Simulation summary

rutile cell of 8 TiO2 formula units in which 2 In and 1 Mo occupy Ti sites, lowest-energy ordering found, stress-free Imm2 structure, ideal rutile setting with a ≤ b by r²SCAN+rVV10 (remark: not checked against measurements; the cell is polar, so this may be a frozen ferroelectric's response; undoped rutile TiO2 comes out much too soft; includes local shifts around the defects) -> polarization estimated from nominal ionic charges 16.8 μC cm⁻²
isolated S⁰–Ag⁰ atom pair, lowest electronic state found, positive when Ag carries the partial positive charge by scalar-relativistic r²SCAN -> dipole at 1.2 Å internuclear separation 1.23 D, dipole at 1.3 Å internuclear separation 1.64 D, dipole at 1.4 Å internuclear separation 2.03 D, dipole at 1.5 Å internuclear separation 2.39 D, dipole at 1.6 Å internuclear separation 2.73 D, dipole at 1.8 Å internuclear separation 3.33 D
O⁻ formation from gaseous WOI by electron-induced ion-pair dissociation, leaving WI⁺ by r²SCAN-D4//ωB97X-D3(BJ) (remark: not checked against measurements) -> minimum energy thermochemically required for the reaction at 0 K 13.73 eV
surface reaction CH3C(C)NCHCHN_ads → CH3CC_ads + NCHCHN_ads at the Al/Ni-terminated (110) surface of NiAl by r²SCAN+rVV10//rev-vdW-DF2 (remark: the same calculation in rev-vdW-DF2 missed its lab check) -> activation energy from the adsorbed reactant 1.10 eV
Br-covered Ir(111) at a coverage of 15.7 Br atoms/nm², starting from the clean surface, reaction Br(g) → Br(surface), simulation cell with a 0.76 nm² cross-section parallel to the surface by rev-vdW-DF2//r²SCAN+rVV10 (remark: r2SCAN+rVV10 missed its lab check; a rebuilt layer, which a real surface needn't reach) -> average reaction energy from zero to this coverage -2.16 eV
amorphous SiO2 with 4.1 F atoms/nm², C atom (in CH3; bonded to 3 H, and to Si of the surface) of reacted AlMe2Cl (split into CH3AlCl (on O) and CH3 (on Si)), at a coverage of 0.69/nm² by HSE06 ΔSCF on r²SCAN+rVV10 geometries (remark: its lab check passed, but had no case like this; one small patch, and a learned potential made the glass; the surface is metastable, as it has a lower form; other products may be lower) -> C 1s BE (vs. E_vac of the adsorbate-free surface, one-point calibration to experiment) 290.59 eV
reaction of adsorbed cyclo[C(CHC)CCCHCHCH] with adsorbed O to adsorbed cyclo[C(CC)CCCHCHCH] and OH on Mo(321) by harmonic transition-state theory on RPBE//rev-vdW-DF2 -> 200 °C forward rate constant per site at unit coverages, log10(k/s⁻¹) -4.5, 300 °C forward rate constant per site at unit coverages, log10(k/s⁻¹) -1.3, 400 °C forward rate constant per site at unit coverages, log10(k/s⁻¹) 0.8, log10 of the reverse rate constant in s⁻¹ at 300 °C, per site at unit coverages 2.6
Pd_Mo in MoSi2(112) (tetragonal, Si-terminated, site depth 1.1 Å) by rev-vdW-DF2 (remark: metastable, as a structure with a displaced host atom lies lower) -> z(Pd) − z(top atoms of clean surface) -1.30 Å, shift of Pd from its lattice site 0.16 Å, r(Pd–nearest Si) 2.52 Å, Bader net atomic charge Q(Pd) -0.72 e, maximum host-atom displacement 0.33 Å
AlRh in Pm-3m, Al-on-Rh antisite defect by r²SCAN + dilute-defect thermodynamics (remark: not checked against measurements) -> effective defect formation energy in the stoichiometric compound at low temperature 3.05 eV
monoclinic HfF4 by RPBE//rev-vdW-DF2 (remark: not checked against measurements; has imaginary modes) -> ΔHf -3.56 eV/atom; vs measured: formation enthalpy = -461.4 kcal/mol (monoclinic, 298 K)
non-crystalline Ga-Zn oxide of metal composition Ga:Zn = 2:1, O atom (bonded to 2 Ga and 1 Zn; 3.94 Å from the defect) at an O vacancy (charge 0; the missing O was bonded to 2 Ga and 1 Zn; nearest metals Ga at 1.5 Å, Ga at 1.7 Å, Zn at 2.2 Å, Ga at 3.2 Å and Ga at 3.3 Å) by r2SCAN (remark: not checked against measurements; a learned potential made the glass; with the core hole its sign may differ) -> initial-state O 1s core-level binding energy shift relative to the O average in the defect-free film 0.00 eV, defect-induced initial-state shift in the O 1s binding energy of the same atom 0.04 eV
single Cu adatom at a B-type step on Cu(111) with Bi in every other edge site by r²SCAN+rVV10 (remark: this method missed its lab check on metal adatoms; the adatom is metastable, as it's lower once it enters or rearranges the surface; the adatom is partly embedded, or the surface buckles under it; the added element's arrangement is assumed) -> atomic adsorption energy at the ascending step edge, relative to the free atom (negative if bound) -3.666 eV
Rh in Fm-3m, substitutional Au by LAK + defect scattering theory -> residual resistivity per atomic percent in the dilute limit 1.50 μΩ cm per at.%
H/Ge(110) (H-capped everywhere but the reacting site), band of the Ge-H stretch of GeH bonded to three Ge (one mode per cell) at the reacting site before the step SiH3CH3(g) → SiH2CH3* + H* (at two bonded surface atoms (bare Ge and bare Ge)), cell covering 1.4 square nanometres by PBEsol (remark: not checked against measurements) -> absolute IR intensity A per cell (E-field perpendicular to the surface) 15 km/mol
the gas-phase dissociative electron attachment e⁻ + PH(OMe) → PH + OCH3⁻ by r²SCAN-D4//ωB97X-D3(BJ) (remark: not checked against measurements) -> minimum energy thermochemically required for the reaction at 0 K 1.76 eV
benzotriazole adsorbed on amorphous Al2O3 with 7.2 OH per nm², intact molecule, surface coverage 0.90 nm^-2 by r²SCAN+rVV10 (remark: one small patch, and a learned potential made the glass; the surface is metastable, as it has a lower form) -> distortion energy of the surface on adsorption 0.81 eV, adsorbate deformation energy 0.23 eV, ΔE_int of the deformed adsorbate and slab -2.57 eV, nonlocal vdW term of the adsorption energy -0.40 eV